Calculated properties

r²SCAN run on tetragonal triiron tetraoxide (I41/amd), Co substitutional on Fe (4-fold site), 1/12 substitution finished: cell parameter a = 5.914 Å, unit-cell edge length c = 8.363 Å, average of the 4 shortest interatomic distances from the doping site = 1.932 Å, ΔV_atom/V_atom = 0.330 %
rev-vdW-DF2 run on MnPS3 (C2/m) (remark: not the ground state) finished: average interlayer spacing = 6.394 Å
r²SCAN run on trigonal HgCdSTe (P3m1), (11-20) surface, 8.7 Å slab finished: electron affinity = 4.34 eV
PBEsol run on monoclinic Zn2VAsO7 (Cm), N substitutional on O (site 3 of 5), 1/21 substitution finished: calculated largest eigenvalue gap in the neighborhood of the Fermi level = 1.576 eV, calculated E_gap (HOMO-LUMO) = 0.359 eV
HSE06 run on chalcopyrite CGSe, (110) surface, 5.9 Å slab finished: calculated electronic band gap = 1.44 eV; vs measured: bulk CuGaSe2 (chalcopyrite, I-42d): band gap 1.67 eV
PBE run on hexagonal TaWS2Se2 (P-6m2) (remark: doubtful: it includes the strain energy of another functional's geometry) finished: E_f = -0.78 eV atom⁻¹
PBEsol run on ScTaC2 (R-3m), (11-20) surface, 4.8 Å film finished: average distance from each atom to its closest neighbor = 2.156 Å, extent of the slab's atomic coordinates along the surface normal = 3.151 Å, shortest interatomic contact = 2.106 Å
PBEsol run on tetragonal TiSnO4 (I41/a) finished: E_f = -2.34 eV atom⁻¹
PBE run on hexagonal pentatantalum trisilicide, neutral N interstitial, Ta-rich environment, 32 atoms per supercell (remark: doubtful: it includes the strain energy of another functional's geometry) finished: defect formation enthalpy ΔHf = -3.55 eV
r²SCAN run on stage-1 LiC6, (10-10) surface, 3.7 Å slab finished: calculated electronic band gap = 0.00 eV; vs measured: bulk LiC6 (P6/mmm): band gap 0 eV (a metal, no gap)
PBE run on monoclinic ordered Ta0.75Nb0.25P (C2) finished: mixing enthalpy with respect to I41md NbP and I41md TaP = -0.559 meV per atom
PBEsol run on rhombohedral ordered ZnS0.5Se0.5 (R3m) finished: E_f = -0.73 eV atom⁻¹
PBE+D3(BJ) run on beta-tritin tetranitride, (0001) surface, 5.2 Å slab finished: electron work function = 5.52 eV
PBEsol run on Cr2Tl (I4/mmm), (100) surface, 7.6 Å film (remark: doubtful) finished: electron work function = 4.06 eV
PBE0 run on SnSi5 (P3m1), (11-20) surface, 6.0 Å film, hydrogen-capped finished: calculated minimum direct band gap = 2.801 eV
PBEsol run on rock-salt BaS (Fm-3m), (110) surface, 11.2 Å film finished: surface energy per unit area = 0.73 J m-2